| Crystal | Symmetry | Theory | G-modulus [GPa] | Young's modulus of elasticity [GPa] | observed |
|---|---|---|---|---|---|
| Ba2BiRhO5 | Cmcm | r²SCAN+rVV10 | 58 | 144 | - |
| Cs2MgGeCl6 | Amm2 | DFT (r2SCAN) | 15 | 37 | - |
| NaPt2Cu3 | P6/mmm | DFT (r2SCAN) | 58 | 152 | - |
| Ag2HfI2Cl4 | P2/c | r²SCAN+rVV10 | 6 | 16 | - |
| NaCr2O4 | Fd-3m | DFT (r2SCAN) | 53 | 142 | - |
| tin(IV) selenide | Pnma | DFT (r2SCAN) | 17 | 42 | - |
| diphosphorus pentoxide | P321 | DFT (r2SCAN) | 102 | 246 | P2O5 (amorphous): shear modulus 12.1 GPa, Young's modulus 31.3 GPa (293 K) |
| Sc4TeS5 | C2/m | DFT (r2SCAN) | 38 | 94 | - |
| Cs4Sb4TeS7 | P-1 | r²SCAN+rVV10 | 9 | 24 | - |
| MnOs2 | Cmcm | DFT (r2SCAN) | 165 | 413 | - |
| RbSbS3 | P21 | r²SCAN+rVV10 | 11 | 27 | - |
| YB3C3 | Pm-3n | DFT (r2SCAN) | 186 | 451 | - |
| Ca2LaZn2Si2O8(AsO4) | I41/acd | DFT (r2SCAN) | 62 | 162 | - |
| LaBiO3 | R-3m | r²SCAN+U | 11 | 30 | - |
| Y12Ta2WTcO28 | P2 | DFT (r2SCAN) | 86 | 216 | - |
| Re2Pt2N | P63/mmc | DFT (r2SCAN) | 119 | 320 | - |